DFT results

Formula; Space group; Case; Method; Remark; Result
monoclinic MnPrO4; P21/c; -; DFT-HSE06; 4f levels left out; calculated min. direct gap 2.97 eV
cubic ordered Au2Te0.0625S0.9375; P-43m; -; B3LYP; -; formation energy from the elements -0.27 eV/atom
rhombohedral Ac3N2; R-3m; -; DFT-r2SCAN; -; "ρ_calc 8.96 g/cm³; decomposition energy ΔEd (compound minus competing phases) 32 meV atom⁻¹; cohesive energy per atom 5.03 eV/atom; DOS at EF 0.64 per eV per atom"
double perovskite MoNiSr2O6; I4/m; -; r²SCAN+U; -; bulk modulus B0 152 GPa
Sr3CuAu2; Pnma; (201) surface; r²SCAN+rVV10; -; workfunction 3.03 eV
orthorhombic InBa3Li3; Cmcm; -; DFT-r2SCAN; the magnetic order is undecided; magnetic moment 0.07 μ_B/atom
monoclinic GeNbTe6 (40-1) surface; C2/m; -; r²SCAN+D4; -; surface energy γ 0.17 J/m^2
cubic Sn2Ni6B; Fm-3m; -; r²SCAN+rVV10; -; volume per atom 11.8 Å^3/atom
orthorhombic AlZr4N2 (130) surface; Cmcm; -; DFT-r2SCAN; -; molecular H2 adsorption energy (DFT, r2SCAN) -0.45 eV
Zr2Ag3; P4/nmm; -; r²SCAN+rVV10; -; "ρ_calc 8.81 g/cm³; decomposition energy ΔEd (compound minus competing phases) 13 meV atom⁻¹; cohesive energy per atom 4.38 eV/atom; DOS at EF 0.31 per eV per atom"
CrNi9Ge2; P4/mmm; (113) surface; RPBE; -; "H adsorption energy (RPBE) -0.70 eV; S adsorption energy (RPBE) -2.076 eV; difference in energy of adsorption (H minus S) at the GGA-RPBE level 1.37 eV"
monoclinic YKSiS4; P21; -; DFT-HSE06; -; magnetic moment 0.00 μ_B/atom
Y5Al3C4; P4/mbm; -; DFT-r2SCAN; -; "shear modulus 79 GPa; Young's modulus E 190 GPa"
tetragonal Au2NdGe2; I4/mmm; -; DFT-r2SCAN; -; "shear modulus 36 GPa; Young's modulus E 98 GPa"
Mg4Mo2O9; C2/c; -; DFT-r2SCAN; -; frequency of the lowest Γ-point optical mode 76 cm^-1
tetragonal CdPd4Si2 (100) surface; P42/mnm; slab: large; DFT-r2SCAN; -; "energy of hydrogen adsorption with the regularized-restored SCAN (r²SCAN) functional -0.37 eV; energy of adsorption of CO (r²SCAN meta-GGA) -1.223 eV; E_ads(H) − E_ads(CO) (r²SCAN) 0.85 eV"